Calculated properties

Si₈CGe₇ (Pmm2), Bi dopant on a Si site (site 4 of 6), 1 in 16 by HSE06 → substitutional energy 1.63 eV
CuInSnTe₂Se₂ (P1) by PET-MAD-S 1.6+D3(BJ) (machine-learned potential) → arithmetic mean of the Voigt and Reuss shear moduli 17.66 GPa, Young's modulus (Voigt–Reuss–Hill average) 45.02 GPa, highest zone-center phonon frequency of the computed cell 216.7 1/cm, alloy formation enthalpy from the I-4 parent compounds CuInSnTe₄ and CuInSnSe₄ 6.117 meV/atom, ν_VRH 0.275, longitudinal sound velocity vl (polycrystalline) 3.138 km s⁻¹
intermetallic TiMnCu₄In₂ (P4/mmm), vanadium dopant on a Mn site, 1 in 4 by PBEsol → density of states N(E) averaged over approximately EF ± 0.4 eV 0.473 states/eV per atom, spin polarization near the Fermi level 16.78 %, net magnetic moment of the simulation cell (spin only) 13.84 μB, largest local spin magnetic moment μ_spin 3.719 μB
sodium lithium thallium chloride (Na₂LiTlCl₆) (R3), neutral Tl vacancy defect, 40-atom cell by r2SCAN → net magnetic moment of the simulation cell (spin only) 3 μB, largest local spin magnetic moment μ_spin 0.438 μB
vanadium cobalt silicide (VCo₂Si₃) (R3m), Ir dopant on a Co site (next to 5 Si and 3 V), 1 in 8 by AM05 → density of states N(E) averaged over approximately EF ± 0.4 eV 0.527 states/eV per atom
A15 Mo₃Ir by r2SCAN+rVV10 → density of states N(E) averaged over approximately EF ± 0.4 eV 1.039 states/eV per atom
Pd4Cu5 (I4/mmm), (100) surface, 8.0 Å film by r2SCAN → work function φ 4.59 eV
LiZrSe2 (P-3m1), (11-20) surface, 11.0 Å film by HSE06 → density of states N(E) averaged over approximately EF ± 0.2 eV 0.254 states/eV per atom
zirconium iridium arsenide (ZrIrAs) (P-62m), (10-10) facet, 17.0 Å film by HSE06 → density of states N(E) averaged over approximately EF ± 0.2 eV 0.289 states/eV per atom
LiMgCl₂Br (010) surface (P2₁/m), 7.5 Å film by r2SCAN → E_surf 0.26 J/m²
intermetallic MnCo₂Al₃ (P4/mmm), neutral Al vacancy defect (14-fold site), 24-atom cell by PBEsol → density of states N(E) averaged over approximately EF ± 0.4 eV 0.545 states/eV per atom, spin polarization near the Fermi level -23.38 %, net magnetic moment of the simulation cell (spin only) 8.9 μB, largest local spin magnetic moment μ_spin 2.313 μB
zirconium indium nitride (Zr₆In₂N) (Fm-3m), (111) facet, 5.1 Å film by optPBE-vdW → theoretical Eg 0.00 eV
LaPtAuAl5 (Imm2) by r2SCAN → unit cell dimension a 4.162 Å, length of lattice vector b 7.302 Å, lattice constant c 9.958 Å
Cs2SrMgBi2 (P-4m2), neutral Sr vacancy, 24-atom cell by PBEsol → net magnetic moment of the simulation cell (spin only) 2 μB, largest local spin magnetic moment μ_spin 0.223 μB
intermetallic SrPd₂Ga (P6₃/mmc) by PBEsol → V/N 21.2 Å3/atom
Sc₆Sb₂As₃Te (C2/m), neutral native Sc interstitial, 36-atom cell, from the pure elements by PET-OMat-S (machine-learned potential) → formation energy E_f 2.87 eV